Relaxed structures from a DFT study of As substituting for Si at the coincidence interface of C54 TiSi2(001) with N-terminated TiN(111)

They can include metastable forms and reference structures, such as a clean host or a free molecule. Learned potentials proposed many of the starting structures, and made any amorphous part.

A periodic cell (AsN76Si79Ti97), relaxed in r2SCAN with the first 59 atoms held:
253
Lattice="11.873 4.1324 0 2.3153 12.3972 0 0.3063 0.0938 21.0042" pbc="T T T"
Ti 1.578 0.713 17.341
Ti 7.681 5.336 17.333
Ti 9.275 7.725 17.336
Ti 6.421 7.929 17.324
Ti 3.5 8.15 17.324
Ti 5.175 10.5 17.3
Ti 6.746 12.921 17.267
Ti 6.043 2.951 17.36
Ti 3.167 3.127 17.389
Ti 10.599 5.1 17.385
Ti 4.798 5.538 17.368
Ti 1.856 5.755 17.435
Ti 12.162 7.48 17.368
Ti 10.864 10.109 17.398
Ti 7.993 10.312 17.367
Ti 2.295 10.737 17.427
Ti 12.488 12.507 17.434
Ti 9.603 12.75 17.401
Ti 11.27 15.127 17.386
N 4.554 2.164 18.408
N 10.671 6.753 18.432
N 7.794 7.007 18.414
N 2.052 7.411 18.446
N 1.678 2.338 18.463
N 6.182 4.607 18.523
N 6.521 9.55 18.486
N 5.36 12.186 18.52
N 9.073 4.479 18.644
N 9.327 9.389 18.632
N 3.772 9.729 18.599
N 10.901 11.841 18.568
N 8.017 12.063 18.587
N 9.78 14.42 18.577
N 14.333 16.489 18.624
N 12.162 9.112 18.674
N 12.675 14.261 18.685
N 3.288 4.793 19.037
N 4.884 7.175 19.005
Ti 4.228 11.303 19.947
Si 6.691 12.444 19.869
Si 4.202 8.616 19.964
Ti 9.151 11.1 19.983
Si 9.044 5.598 20.117
Ti 6.818 7.095 20.14
Ti 11.35 15.359 20.13
Si 1.913 1.937 20.195
Ti 4.386 2.995 20.168
Si 6.701 4.378 20.225
Si 4.327 5.831 20.167
Ti 11.506 7.205 20.189
Si 9.211 8.439 20.199
Si 6.61 9.917 20.213
Si 9.079 14.273 20.209
Si 11.72 4.642 20.271
Ti 1.909 7.104 20.342
Si 11.635 9.757 20.302
Si 11.436 12.152 20.262
Si 13.279 13.705 20.264
Si 2.072 4.324 20.4
Ti 2.782 9.047 1.194
Si 7.547 11.81 1.222
Ti 5.232 13.236 1.177
Ti 9.969 4.932 1.286
Ti 5.219 4.972 1.302
Si 5.183 7.694 1.297
Ti 7.579 9.05 1.251
Si 9.97 10.42 1.349
Si 5.198 10.552 1.263
Si 2.746 11.76 1.269
Ti 9.929 13.183 1.272
Si 12.332 14.656 1.342
Si 0.547 2.25 1.412
Si 5.266 2.236 1.408
Si 7.538 3.527 1.372
Si 2.878 3.572 1.4
Si 2.918 6.309 1.365
Si 7.674 6.345 1.367
Si 9.934 7.646 1.383
Ti 12.387 9.074 1.46
Si 12.269 11.752 1.505
Ti 0.464 0.785 3.442
Si 2.783 7.688 3.436
Ti 5.2 9.095 3.395
Si 2.866 10.459 3.403
Si 7.616 10.479 3.364
Si 5.141 11.843 3.361
Si 2.88 2.191 3.456
Si 5.141 3.547 3.512
Si 9.886 3.552 3.48
Ti 2.835 4.949 3.521
Ti 7.566 4.931 3.514
Si 9.983 6.337 3.475
Si 5.252 6.369 3.462
Si 12.315 7.644 3.535
Si 7.568 7.664 3.454
Ti 9.993 9.05 3.504
Si 9.94 11.777 3.483
Ti 7.536 13.192 3.482
Ti 12.304 13.23 3.506
Si 9.936 14.594 3.499
Si 12.389 10.484 3.581
Si 11.063 5.488 5.543
Si 6.431 8.428 5.531
Si 3.999 9.785 5.532
Si 8.726 9.784 5.519
Ti 6.402 11.192 5.496
Si 4.069 12.498 5.48
Si 3.905 1.442 5.615
Si 8.777 4.231 5.644
Si 1.594 5.502 5.64
Si 6.283 5.562 5.638
Ti 4.033 7.098 5.613
Si 1.802 8.542 5.574
Si 8.785 12.526 5.603
Ti 13.5 15.249 5.581
Ti 1.605 2.83 5.676
Ti 6.345 2.861 5.703
Si 3.983 4.311 5.726
Ti 8.764 6.967 5.66
Si 11.231 8.437 5.652
Ti 11.154 11.062 5.741
Si 11.08 13.842 5.677
Si 10.732 6.911 7.516
Si 8.401 8.518 7.584
Si 6.348 9.828 7.557
Ti 3.986 11.224 7.649
Si 13.261 11.332 7.553
Si 4.48 2.614 7.725
Si 11.098 4.145 7.66
Ti 6.324 7.036 7.707
Ti 8.79 11.026 7.708
Si 2.284 4.071 7.797
Si 3.702 6.084 7.849
Si 4.312 8.633 7.838
Si 11.047 12.519 7.818
Si 8.857 13.732 7.809
Ti 11.066 15.236 7.827
Si 6.45 4.379 7.884
Si 8.591 5.477 7.872
Si 6.415 12.261 7.93
Si 13.424 14.044 7.864
Si 11.362 9.66 8.048
As 1.352 1.52 8.259
Si 8.095 7.045 9.547
Si 9.532 9.34 9.512
Si 3.229 9.721 9.568
Ti 1.896 5.776 9.84
Ti 12.101 7.577 9.831
Si 7.381 10.892 9.816
Ti 10.531 5.151 9.894
Si 5.762 8.215 9.854
Ti 12.562 12.612 9.942
Ti 6.092 2.907 10
Ti 3.184 3.05 9.988
Ti 4.967 5.543 9.995
Si 3.922 12.154 10.003
Ti 9.677 12.646 9.995
Si 11.327 15.17 10.272
N 6.547 9.569 10.777
N 3.342 4.834 11.011
N 2.476 12.443 11.043
N 4.585 2.211 11.128
N 10.726 6.762 11.089
N 5.005 7.24 11.123
N 1.999 7.424 11.09
N 12.338 9.153 11.124
N 8.103 11.911 11.102
N 9.838 14.397 11.147
N 1.696 2.487 11.156
N 9.142 4.3 11.197
N 6.225 4.571 11.164
N 7.852 6.981 11.242
N 9.424 9.371 11.232
N 11.035 11.818 11.154
N 5.164 12.194 11.213
N 12.555 14.216 11.202
N 3.611 9.8 11.268
Ti 3.085 1.489 12.311
Ti 12.155 5.855 12.328
Ti 9.27 6.029 12.316
Ti 3.365 6.509 12.266
Ti 10.858 8.408 12.299
Ti 12.343 10.82 12.297
Ti 8.211 13.655 12.324
Ti 7.536 3.684 12.403
Ti 4.669 3.915 12.397
Ti 1.873 4.141 12.356
Ti 6.348 6.219 12.391
Ti 7.939 8.649 12.365
Ti 4.99 8.87 12.402
Ti 2.11 9.043 12.359
Ti 9.557 11.037 12.374
Ti 6.588 11.303 12.351
Ti 12.841 15.809 12.449
Ti 3.724 11.463 12.472
Ti 11.1 13.429 12.474
N 1.574 0.766 13.639
N 6.061 2.929 13.617
N 3.18 3.155 13.626
N 10.61 5.107 13.606
N 7.723 5.316 13.626
N 4.79 5.555 13.612
N 1.916 5.779 13.612
N 12.203 7.514 13.604
N 9.312 7.709 13.592
N 6.417 7.925 13.593
N 3.516 8.134 13.607
N 10.908 10.09 13.628
N 8.015 10.315 13.582
N 5.143 10.524 13.617
N 12.505 12.477 13.642
N 9.614 12.711 13.636
N 6.744 12.935 13.602
N 2.258 10.715 13.672
N 11.281 15.112 13.668
Ti 4.565 2.224 14.846
Ti 7.777 6.977 14.842
Ti 4.922 7.188 14.838
Ti 8.147 11.96 14.83
Ti 5.246 12.189 14.839
Ti 1.677 2.439 14.872
Ti 11.93 4.158 14.92
Ti 9.08 4.378 14.876
Ti 6.185 4.59 14.913
Ti 3.312 4.827 14.897
Ti 10.674 6.762 14.863
Ti 2.033 7.398 14.912
Ti 12.289 9.165 14.876
Ti 9.405 9.387 14.853
Ti 6.521 9.582 14.852
Ti 3.637 9.82 14.874
Ti 11.022 11.768 14.93
Ti 12.656 14.155 14.914
Ti 9.773 14.384 14.888
N 3.061 1.491 16.078
N 7.577 3.647 16.122
N 4.669 3.879 16.125
N 1.8 4.102 16.133
N 12.069 5.824 16.113
N 9.189 6.046 16.117
N 6.275 6.251 16.112
N 3.404 6.469 16.147
N 10.789 8.455 16.107
N 7.895 8.65 16.08
N 5.025 8.841 16.076
N 9.502 11.055 16.145
N 6.645 11.249 16.052
N 3.769 11.46 16.129
N 8.26 13.668 16.081
N 2.136 9.073 16.154
N 12.397 10.826 16.165
N 11.131 13.447 16.157
N 12.772 15.819 16.155

A periodic cell (AsN76Si79Ti97), relaxed in r2SCAN with the first 59 atoms held:
253
Lattice="11.873 4.1324 0 2.3153 12.3972 0 0.3063 0.0938 21.0042" pbc="T T T"
Ti 1.578 0.713 17.341
Ti 7.681 5.336 17.333
Ti 9.275 7.725 17.336
Ti 6.421 7.929 17.324
Ti 3.5 8.15 17.324
Ti 5.175 10.5 17.3
Ti 6.746 12.921 17.267
Ti 6.043 2.951 17.36
Ti 3.167 3.127 17.389
Ti 10.599 5.1 17.385
Ti 4.798 5.538 17.368
Ti 1.856 5.755 17.435
Ti 12.162 7.48 17.368
Ti 10.864 10.109 17.398
Ti 7.993 10.312 17.367
Ti 2.295 10.737 17.427
Ti 12.488 12.507 17.434
Ti 9.603 12.75 17.401
Ti 11.27 15.127 17.386
N 4.554 2.164 18.408
N 10.671 6.753 18.432
N 7.794 7.007 18.414
N 2.052 7.411 18.446
N 1.678 2.338 18.463
N 6.182 4.607 18.523
N 6.521 9.55 18.486
N 5.36 12.186 18.52
N 9.073 4.479 18.644
N 9.327 9.389 18.632
N 3.772 9.729 18.599
N 10.901 11.841 18.568
N 8.017 12.063 18.587
N 9.78 14.42 18.577
N 14.333 16.489 18.624
N 12.162 9.112 18.674
N 12.675 14.261 18.685
N 3.288 4.793 19.037
N 4.884 7.175 19.005
Ti 4.228 11.303 19.947
Si 6.691 12.444 19.869
Si 4.202 8.616 19.964
Ti 9.151 11.1 19.983
Si 9.044 5.598 20.117
Ti 6.818 7.095 20.14
Ti 11.35 15.359 20.13
Si 1.913 1.937 20.195
Ti 4.386 2.995 20.168
Si 6.701 4.378 20.225
Si 4.327 5.831 20.167
Ti 11.506 7.205 20.189
Si 9.211 8.439 20.199
Si 6.61 9.917 20.213
Si 9.079 14.273 20.209
Si 11.72 4.642 20.271
Ti 1.909 7.104 20.342
Si 11.635 9.757 20.302
Si 11.436 12.152 20.262
Si 13.279 13.705 20.264
Si 2.072 4.324 20.4
Ti 2.791 9.061 1.195
Ti 7.587 9.056 1.249
Si 7.554 11.818 1.216
Ti 5.238 13.248 1.174
Ti 9.976 4.941 1.285
Ti 5.226 4.982 1.305
Si 5.192 7.703 1.3
Si 9.974 10.434 1.338
Si 5.206 10.57 1.267
Si 2.753 11.773 1.275
Ti 9.938 13.197 1.273
Si 12.347 14.674 1.334
Si 5.273 2.248 1.404
Si 0.554 2.255 1.409
Si 7.546 3.542 1.371
Si 2.883 3.582 1.402
Si 2.924 6.318 1.361
Si 7.681 6.348 1.367
Si 9.939 7.643 1.378
Ti 12.394 9.083 1.458
Si 12.281 11.76 1.502
Si 2.81 7.701 3.427
Ti 5.22 9.11 3.391
Si 2.879 10.481 3.411
Si 7.64 10.487 3.352
Si 5.147 11.861 3.363
Ti 0.496 0.797 3.451
Si 2.9 2.202 3.455
Si 5.159 3.556 3.512
Si 9.899 3.556 3.485
Ti 7.587 4.945 3.518
Ti 2.851 4.967 3.519
Si 10.013 6.347 3.479
Si 5.264 6.381 3.468
Si 7.593 7.666 3.455
Si 12.317 7.654 3.533
Ti 9.996 9.064 3.479
Si 9.958 11.793 3.48
Ti 7.555 13.201 3.465
Ti 12.31 13.25 3.485
Si 9.947 14.616 3.498
Si 12.402 10.496 3.576
Si 11.061 5.399 5.527
Si 6.453 8.428 5.517
Si 1.822 8.595 5.513
Si 4.024 9.802 5.526
Si 8.778 9.805 5.529
Ti 6.426 11.202 5.464
Si 4.08 12.545 5.549
Si 3.948 1.475 5.621
Si 1.601 5.508 5.649
Si 6.31 5.585 5.634
Ti 4.028 7.096 5.635
Si 11.26 8.577 5.595
Si 8.813 12.548 5.596
Ti 13.506 15.261 5.615
Ti 1.627 2.847 5.653
Ti 6.35 2.879 5.719
Si 8.796 4.247 5.656
Si 3.991 4.288 5.719
Ti 8.804 6.978 5.673
Ti 11.184 11.122 5.729
Si 11.105 13.872 5.659
As 11.132 6.929 7.365
Si 1.697 7.237 7.445
Si 6.317 9.831 7.532
Si 8.377 8.576 7.594
Ti 6.364 7.054 7.709
Ti 8.747 11.072 7.719
Ti 4.014 11.207 7.661
Si 4.585 2.843 7.793
Si 2.134 4.009 7.837
Si 11.209 4.077 7.782
Si 3.805 5.942 7.816
Si 6.422 12.243 7.831
Si 11.052 12.595 7.783
Si 8.831 13.749 7.828
Ti 11.095 15.243 7.841
Si 6.526 4.424 7.899
Si 8.649 5.488 7.88
Si 4.309 8.607 7.862
Si 13.439 13.987 7.863
Si 2.255 1.452 7.953
Si 11.454 10.229 8.321
Si 9.615 9.288 9.506
Si 8.144 7.049 9.55
Si 3.245 9.755 9.578
Ti 1.913 5.795 9.816
Si 7.417 10.859 9.833
Ti 12.137 7.592 9.93
Si 5.771 8.2 9.857
Si 3.899 12.29 9.934
Ti 12.567 12.54 9.909
Ti 6.1 2.898 10.009
Ti 3.188 3.037 9.984
Ti 10.467 5.079 9.983
Ti 4.979 5.53 10.006
Ti 9.683 12.629 9.999
Si 11.323 15.121 10.285
N 6.548 9.561 10.774
N 12.021 4.193 11.027
N 3.351 4.828 11.018
N 4.587 2.203 11.135
N 1.669 2.477 11.139
N 10.714 6.739 11.086
N 5.007 7.235 11.123
N 2.008 7.414 11.092
N 12.338 9.136 11.122
N 8.102 11.91 11.105
N 9.117 4.275 11.21
N 6.23 4.563 11.171
N 7.853 6.977 11.241
N 9.408 9.378 11.228
N 11.03 11.811 11.181
N 5.143 12.208 11.177
N 12.547 14.188 11.211
N 9.837 14.377 11.161
N 3.605 9.791 11.273
Ti 3.071 1.496 12.314
Ti 12.135 5.856 12.347
Ti 9.262 6.031 12.342
Ti 3.365 6.506 12.265
Ti 10.832 8.397 12.313
Ti 2.099 9.035 12.346
Ti 12.345 10.798 12.301
Ti 6.566 11.315 12.333
Ti 8.205 13.645 12.332
Ti 7.538 3.678 12.414
Ti 4.673 3.906 12.403
Ti 1.878 4.133 12.36
Ti 6.349 6.215 12.391
Ti 7.931 8.648 12.362
Ti 4.985 8.862 12.401
Ti 9.548 11.026 12.38
Ti 3.718 11.47 12.431
Ti 11.1 13.412 12.485
Ti 12.833 15.796 12.466
N 1.569 0.761 13.635
N 6.058 2.922 13.623
N 3.177 3.151 13.629
N 10.603 5.1 13.618
N 7.715 5.31 13.637
N 4.789 5.552 13.612
N 1.914 5.775 13.615
N 12.2 7.514 13.606
N 9.305 7.709 13.6
N 6.412 7.924 13.594
N 3.514 8.13 13.603
N 10.905 10.088 13.634
N 8.004 10.315 13.578
N 5.135 10.526 13.604
N 12.505 12.471 13.646
N 9.61 12.704 13.642
N 6.737 12.932 13.599
N 2.262 10.711 13.666
N 11.278 15.104 13.676
Ti 4.557 2.221 14.844
Ti 7.773 6.977 14.84
Ti 4.92 7.187 14.841
Ti 6.519 9.583 14.85
Ti 8.143 11.957 14.832
Ti 5.242 12.186 14.832
Ti 1.673 2.436 14.877
Ti 11.93 4.154 14.917
Ti 9.079 4.373 14.884
Ti 6.178 4.587 14.918
Ti 3.307 4.824 14.894
Ti 10.673 6.758 14.869
Ti 2.032 7.398 14.912
Ti 12.287 9.161 14.879
Ti 9.402 9.385 14.856
Ti 3.635 9.82 14.866
Ti 11.02 11.767 14.937
Ti 12.657 14.155 14.917
Ti 9.768 14.382 14.891
N 3.059 1.488 16.078
N 7.575 3.647 16.125
N 4.665 3.877 16.126
N 1.798 4.1 16.134
N 12.068 5.821 16.114
N 9.187 6.045 16.119
N 6.274 6.25 16.113
N 3.403 6.467 16.147
N 10.788 8.454 16.108
N 7.893 8.65 16.079
N 5.023 8.842 16.074
N 9.499 11.053 16.146
N 6.641 11.249 16.051
N 3.769 11.46 16.127
N 8.257 13.667 16.081
N 2.136 9.071 16.154
N 12.398 10.824 16.166
N 11.13 13.447 16.159
N 12.772 15.818 16.157

A periodic cell (AsN76Si79Ti97), relaxed in r2SCAN with the first 59 atoms held:
253
Lattice="11.873 4.1324 0 2.3153 12.3972 0 0.3063 0.0938 21.0042" pbc="T T T"
Ti 1.578 0.713 17.341
Ti 7.681 5.336 17.333
Ti 9.275 7.725 17.336
Ti 6.421 7.929 17.324
Ti 3.5 8.15 17.324
Ti 5.175 10.5 17.3
Ti 6.746 12.921 17.267
Ti 6.043 2.951 17.36
Ti 3.167 3.127 17.389
Ti 10.599 5.1 17.385
Ti 4.798 5.538 17.368
Ti 1.856 5.755 17.435
Ti 12.162 7.48 17.368
Ti 10.864 10.109 17.398
Ti 7.993 10.312 17.367
Ti 2.295 10.737 17.427
Ti 12.488 12.507 17.434
Ti 9.603 12.75 17.401
Ti 11.27 15.127 17.386
N 4.554 2.164 18.408
N 10.671 6.753 18.432
N 7.794 7.007 18.414
N 2.052 7.411 18.446
N 1.678 2.338 18.463
N 6.182 4.607 18.523
N 6.521 9.55 18.486
N 5.36 12.186 18.52
N 9.073 4.479 18.644
N 9.327 9.389 18.632
N 3.772 9.729 18.599
N 10.901 11.841 18.568
N 8.017 12.063 18.587
N 9.78 14.42 18.577
N 14.333 16.489 18.624
N 12.162 9.112 18.674
N 12.675 14.261 18.685
N 3.288 4.793 19.037
N 4.884 7.175 19.005
Ti 4.228 11.303 19.947
Si 6.691 12.444 19.869
Si 4.202 8.616 19.964
Ti 9.151 11.1 19.983
Si 9.044 5.598 20.117
Ti 6.818 7.095 20.14
Ti 11.35 15.359 20.13
Si 1.913 1.937 20.195
Ti 4.386 2.995 20.168
Si 6.701 4.378 20.225
Si 4.327 5.831 20.167
Ti 11.506 7.205 20.189
Si 9.211 8.439 20.199
Si 6.61 9.917 20.213
Si 9.079 14.273 20.209
Si 11.72 4.642 20.271
Ti 1.909 7.104 20.342
Si 11.635 9.757 20.302
Si 11.436 12.152 20.262
Si 13.279 13.705 20.264
Si 2.072 4.324 20.4
Ti 2.774 9.031 1.181
Ti 7.572 9.029 1.247
Si 7.545 11.786 1.226
Ti 5.224 13.219 1.174
Ti 5.211 4.945 1.291
Ti 9.963 4.916 1.286
Si 2.905 6.277 1.348
Si 5.179 7.673 1.269
Si 9.962 10.394 1.349
Si 5.196 10.55 1.257
Si 2.75 11.76 1.258
Ti 9.925 13.163 1.272
Si 12.325 14.653 1.327
Si 0.544 2.236 1.416
Si 5.262 2.202 1.4
Si 2.868 3.546 1.399
Si 7.532 3.509 1.363
Si 7.671 6.322 1.361
Si 9.928 7.616 1.389
Ti 12.378 9.051 1.459
Si 12.263 11.714 1.497
Ti 5.21 9.072 3.344
Ti 0.485 0.762 3.443
Si 5.269 6.34 3.421
Si 2.787 7.674 3.393
Si 2.827 10.447 3.364
Si 7.623 10.447 3.366
Si 5.139 11.821 3.362
Si 2.889 2.159 3.454
Si 5.166 3.513 3.492
Si 9.894 3.524 3.482
Ti 2.836 4.927 3.502
Ti 7.587 4.907 3.501
Si 9.999 6.301 3.494
Si 7.583 7.632 3.453
Si 12.288 7.632 3.549
Ti 9.972 9.025 3.504
Si 9.94 11.747 3.492
Ti 7.544 13.164 3.478
Ti 12.278 13.216 3.457
Si 9.941 14.578 3.489
Si 12.367 10.453 3.577
Si 4.009 9.808 5.41
Ti 3.966 6.931 5.536
Si 6.386 8.375 5.494
Si 1.753 8.521 5.463
Ti 6.399 11.137 5.481
Si 4.055 12.488 5.539
Si 3.928 1.436 5.646
Ti 1.604 2.769 5.634
Si 8.796 4.202 5.638
Si 1.558 5.416 5.635
Si 11.111 5.412 5.563
Si 6.286 5.515 5.591
Si 8.729 9.745 5.569
Si 8.796 12.489 5.615
Ti 13.497 15.206 5.606
Ti 6.363 2.821 5.702
Si 3.986 4.166 5.656
Ti 8.786 6.943 5.679
Si 11.166 8.443 5.671
Ti 11.174 11.052 5.745
Si 11.092 13.817 5.653
Si 1.744 7.182 7.441
Si 4.021 8.522 7.398
Si 11.12 6.811 7.492
Si 6.243 9.704 7.575
Ti 4.003 11.143 7.648
Si 11.242 4.092 7.748
Si 3.724 5.622 7.746
Ti 6.26 6.987 7.652
Si 8.341 8.491 7.665
Si 4.646 2.893 7.791
Si 8.76 5.478 7.831
Ti 8.696 11.029 7.76
Si 11.037 12.552 7.785
Si 8.819 13.722 7.828
Ti 11.12 15.209 7.821
Si 2.363 1.491 7.88
Si 1.694 3.954 7.871
Si 6.605 4.394 7.875
Si 6.392 12.111 7.892
Si 13.518 13.916 7.881
Si 11.455 10.191 8.305
Si 8.034 6.948 9.54
As 5.174 8.152 9.532
Si 9.624 9.272 9.511
Si 3.384 9.738 9.603
Ti 1.875 5.784 9.824
Ti 10.482 5.115 9.946
Si 3.925 12.31 9.928
Ti 12.556 12.537 9.925
Ti 6.1 2.905 10.012
Ti 3.171 3.073 9.953
Ti 4.949 5.526 9.995
Ti 12.088 7.596 9.964
Si 7.452 10.825 9.96
Ti 9.686 12.647 10.003
Si 11.336 15.135 10.276
N 12.031 4.212 11.016
N 3.327 4.832 11.03
N 4.575 2.225 11.121
N 1.662 2.487 11.133
N 10.694 6.745 11.121
N 2.007 7.421 11.096
N 12.324 9.153 11.146
N 6.659 9.746 11.125
N 8.144 11.974 11.144
N 9.121 4.287 11.196
N 6.219 4.573 11.162
N 7.831 7.001 11.231
N 4.946 7.156 11.203
N 9.425 9.393 11.23
N 11.034 11.828 11.183
N 5.151 12.238 11.191
N 12.554 14.196 11.208
N 9.842 14.394 11.16
N 3.592 9.838 11.317
Ti 3.074 1.529 12.31
Ti 9.253 6.038 12.336
Ti 3.342 6.508 12.291
Ti 10.82 8.411 12.341
Ti 7.908 8.691 12.335
Ti 5.05 8.886 12.337
Ti 12.343 10.81 12.311
Ti 8.205 13.682 12.343
Ti 7.538 3.693 12.408
Ti 4.664 3.918 12.402
Ti 1.865 4.135 12.364
Ti 12.132 5.864 12.351
Ti 6.334 6.229 12.375
Ti 2.109 9.046 12.355
Ti 9.566 11.052 12.395
Ti 6.584 11.348 12.367
Ti 3.727 11.499 12.439
Ti 11.105 13.434 12.489
Ti 12.834 15.81 12.456
N 1.571 0.776 13.64
N 6.061 2.945 13.626
N 3.175 3.165 13.636
N 10.599 5.109 13.615
N 7.709 5.323 13.633
N 4.787 5.556 13.62
N 1.906 5.777 13.631
N 12.197 7.518 13.618
N 9.306 7.713 13.608
N 6.416 7.938 13.589
N 3.522 8.141 13.597
N 10.907 10.097 13.649
N 8.026 10.335 13.608
N 5.142 10.539 13.605
N 12.508 12.484 13.65
N 9.617 12.722 13.647
N 6.746 12.97 13.621
N 2.265 10.724 13.666
N 11.282 15.119 13.672
Ti 4.563 2.236 14.847
Ti 7.779 6.985 14.842
Ti 4.917 7.199 14.836
Ti 5.25 12.207 14.843
Ti 1.675 2.44 14.879
Ti 11.929 4.161 14.918
Ti 9.079 4.38 14.88
Ti 6.181 4.598 14.921
Ti 3.306 4.83 14.898
Ti 10.674 6.76 14.872
Ti 2.029 7.405 14.92
Ti 12.29 9.168 14.885
Ti 9.412 9.387 14.876
Ti 6.523 9.596 14.852
Ti 3.639 9.823 14.862
Ti 11.024 11.775 14.94
Ti 8.155 11.985 14.856
Ti 12.659 14.164 14.92
Ti 9.774 14.395 14.889
N 3.06 1.497 16.084
N 7.576 3.653 16.126
N 4.667 3.889 16.132
N 1.799 4.103 16.138
N 12.071 5.821 16.118
N 9.187 6.047 16.12
N 6.274 6.257 16.111
N 3.404 6.471 16.146
N 10.79 8.453 16.114
N 7.894 8.654 16.082
N 5.025 8.848 16.073
N 9.502 11.059 16.149
N 6.644 11.255 16.054
N 3.77 11.463 16.124
N 8.261 13.68 16.088
N 2.138 9.077 16.153
N 12.396 10.828 16.171
N 11.132 13.453 16.16
N 12.772 15.822 16.157
